[r2SCAN] NbRe intermetallic (Pm3̄m): imaginary part of the dielectric constant due to interband transitions at 0.5 eV = 17, imaginary part of the dielectric constant due to interband transitions at 0.75 eV = 17, imaginary part of the dielectric constant due to interband transitions at 1 eV = 21, imaginary part of the dielectric constant due to interband transitions at 1.25 eV = 52, imaginary part of the dielectric constant due to interband transitions at 1.5 eV = 67, imaginary part of the dielectric constant due to interband transitions at 2 eV = 28
[r2SCAN] Y₃IrCu₃ intermetallic (C2/m): imaginary part of the dielectric constant due to interband transitions at 0.5 eV = 75, imaginary part of the dielectric constant due to interband transitions at 0.75 eV = 46, imaginary part of the dielectric constant due to interband transitions at 1 eV = 33, imaginary part of the dielectric constant due to interband transitions at 1.25 eV = 25, imaginary part of the dielectric constant due to interband transitions at 1.5 eV = 22, imaginary part of the dielectric constant due to interband transitions at 2 eV = 17
[r2SCAN] BaLaPd₂In₄ intermetallic (Amm2): imaginary part of the dielectric constant due to interband transitions at 3 eV = 11, imaginary part of the dielectric constant due to interband transitions at 5 eV = 5.6
[r2SCAN] chromium aluminum boride (CrAlB₄) (Immm): imaginary part of the dielectric constant due to interband transitions at 0.5 eV = 34, imaginary part of the dielectric constant due to interband transitions at 0.75 eV = 28, imaginary part of the dielectric constant due to interband transitions at 1 eV = 26, imaginary part of the dielectric constant due to interband transitions at 1.25 eV = 21, imaginary part of the dielectric constant due to interband transitions at 1.5 eV = 16, imaginary part of the dielectric constant due to interband transitions at 2 eV = 12
[r2SCAN] LaPdSn₄ intermetallic (Cmcm): imaginary part of the dielectric constant due to interband transitions at 0.5 eV = 66, imaginary part of the dielectric constant due to interband transitions at 0.75 eV = 49, imaginary part of the dielectric constant due to interband transitions at 1 eV = 38, imaginary part of the dielectric constant due to interband transitions at 1.25 eV = 33, imaginary part of the dielectric constant due to interband transitions at 1.5 eV = 34, imaginary part of the dielectric constant due to interband transitions at 2 eV = 27
[r2SCAN] Mg5Rh2Au (Pbam): imaginary part of the dielectric constant due to interband transitions at 3 eV = 13, imaginary part of the dielectric constant due to interband transitions at 5 eV = 3.8
[r2SCAN] Nb2AsP (Imm2): imaginary part of the dielectric constant due to interband transitions at 3 eV = 16, imaginary part of the dielectric constant due to interband transitions at 5 eV = 14
[r2SCAN] BaRh₆Sb₃Si (P6̄m2): imaginary part of the dielectric constant due to interband transitions at 3 eV = 13, imaginary part of the dielectric constant due to interband transitions at 5 eV = 7.1
[r2SCAN] BCV₂ (Cmcm): imaginary part of the dielectric constant due to interband transitions at 0.5 eV = 55, imaginary part of the dielectric constant due to interband transitions at 0.75 eV = 35, imaginary part of the dielectric constant due to interband transitions at 1 eV = 23, imaginary part of the dielectric constant due to interband transitions at 1.25 eV = 26, imaginary part of the dielectric constant due to interband transitions at 1.5 eV = 30, imaginary part of the dielectric constant due to interband transitions at 2 eV = 22
[r2SCAN] PdGa3 (Pnma): imaginary part of the dielectric constant due to interband transitions at 3 eV = 15, imaginary part of the dielectric constant due to interband transitions at 5 eV = 6.8
[r2SCAN] Y₂NiIrAl intermetallic (Imm2): imaginary part of the dielectric constant due to interband transitions at 3 eV = 11, imaginary part of the dielectric constant due to interband transitions at 5 eV = 7.0
[r2SCAN] Mg7Zn3 (C2/m): imaginary part of the dielectric constant due to interband transitions at 0.5 eV = 137, imaginary part of the dielectric constant due to interband transitions at 0.75 eV = 93, imaginary part of the dielectric constant due to interband transitions at 1 eV = 55, imaginary part of the dielectric constant due to interband transitions at 1.25 eV = 39, imaginary part of the dielectric constant due to interband transitions at 1.5 eV = 34, imaginary part of the dielectric constant due to interband transitions at 2 eV = 16